Simulation summary

Mn₄Pd₃Cu [P4/mmm] | HSE06 hybrid DFT (remark: not the ground state) | ΔH_f: -0.51 eV atom⁻¹
Mg₃SSe₂ [Immm] | r2SCAN-L | ΔH_f: -1.44 eV atom⁻¹
IrRh3 [P-6m2] | rSCAN (remark: doubtful: it includes the strain energy of another functional's geometry) | ΔH_f: 0.04 eV atom⁻¹
CsAgH₃ [I4/mmm] | r2SCAN meta-GGA | ΔH_f: -0.04 eV atom⁻¹
Zn₂Sb [P6₃/mmc] | HSE06 hybrid DFT (remark: doubtful: it includes the strain energy of another functional's geometry) | ΔH_f: 0.16 eV atom⁻¹
BaRuZnGe2 [I-4m2] | DFT-LDA | ΔH_f: -0.33 eV atom⁻¹
CsRbF₂ [P4/mmm] | r2SCAN+D4 (remark: doubtful: it includes the strain energy of another functional's geometry) | ΔH_f: -2.83 eV atom⁻¹
BaSrSbI [R3m] | optB88-vdW | ΔH_f: -1.61 eV atom⁻¹
K₅H₄F [Immm] | LAK (remark: doubtful: it includes the strain energy of another functional's geometry) | ΔH_f: -0.87 eV atom⁻¹
AuAlSiSe₄ [I4̄] | HSE06 hybrid DFT | ΔH_f: -0.56 eV atom⁻¹
Cs₂Hg₃Hf₂S₈ [P1̄] | HSE06 hybrid DFT | ΔH_f: -1.05 eV atom⁻¹
Ag₃Hg₂In₃Te₈ [P4̄] | SCAN+rVV10 (remark: doubtful: it includes the strain energy of another functional's geometry) | ΔH_f: -0.23 eV atom⁻¹
MgAl2Te4 [I-4] | HSE06 hybrid DFT (remark: doubtful: it includes the strain energy of another functional's geometry) | ΔH_f: -0.72 eV atom⁻¹
Ga₄NP₂As [Pm] | r2SCAN+rVV10 | ΔH_f: -0.37 eV atom⁻¹
Ta₃Pd [Pm3̄n] | DFT (PBEsol) | ΔH_f: -0.18 eV atom⁻¹
Pb₂SnCl₆ [R3̄m] | vdW-DF3-opt1 | ΔH_f: -1.23 eV atom⁻¹
ScAgSn [F-43m] | PET-OMat-S (machine-learned potential) | ΔH_f: -0.44 eV atom⁻¹
AlIn₃SbAs₃ [Pm] | HSE06 hybrid DFT | ΔH_f: -0.34 eV atom⁻¹
Al₅Sb₃O₃ [Pmm2] | SOGGA | ΔH_f: -1.00 eV atom⁻¹
W₃TiN₄ [Pm] | r2SCAN+SOC | ΔH_f: -0.52 eV atom⁻¹
MoPd [Pmma] | r2SCAN meta-GGA | ΔH_f: 0.01 eV atom⁻¹
TaTiGe₂ [P2/m] | r2SCAN meta-GGA | ΔH_f: -0.29 eV atom⁻¹
Cs₂Li₂SeTe [P4mm] | vdW-DF | ΔH_f: -1.34 eV atom⁻¹
Li3As [Fm-3m] | DFT-LDA (remark: doubtful: it includes the strain energy of another functional's geometry) | ΔH_f: -0.75 eV atom⁻¹ [measured: Li3As (P63/mmc): formation enthalpy = -340 kJ/mol]